Formula, Space group, System, Theory, Remark, Result
TiCu, Pmma, -, DFT-r2SCAN, doubtful: it relaxed to a cell whose proportions differ from the given one's by over 8%, lowest zone-center optical phonon frequency (negative if imaginary) 102.0 cm-1
Sc4GeSe2S, P2/m, -, DFT-r2SCAN, -, lowest zone-center optical phonon frequency (negative if imaginary) 106.6 cm-1
Ga2 Mn1 Pt3, No. 164, -, HSE12, not the ground state, lowest zone-center optical phonon frequency (negative if imaginary) 74.24 cm-1
Hg4SSeTe2, P3m1, on the lattice of Cd4SSeTe2, DFT-r2SCAN, -, lowest zone-center optical phonon frequency (negative if imaginary) 12.85 cm-1
In3Ga2N5, R3m, -, DFT-r2SCAN, -, "lowest zone-center optical phonon frequency (negative if imaginary) 56.35 cm-1; κ_l,avg (300 K) 51.04 W m-1 K-1; lattice thermal conductivity perpendicular to the c axis at 300 K 59.04 W m-1 K-1; average lattice thermal conductivity of the isotopically pure crystal at 300 K 52.52 W m-1 K-1"
Ca1 N1 Rh1, No. 131, -, HISS, -, lowest zone-center optical phonon frequency (negative if imaginary) 98.34 cm-1
Ag2 Hg1 Te4 Zr1, No. 121, -, PET-OMat-S (machine-learned potential), -, lowest zone-center optical phonon frequency (negative if imaginary) 24.78 cm-1
Br1 H1 I1 Sc1, No. 186, -, PET-MAD-S 1.6+D3(BJ) (machine-learned potential), -, lowest zone-center optical phonon frequency (negative if imaginary) 21.14 cm-1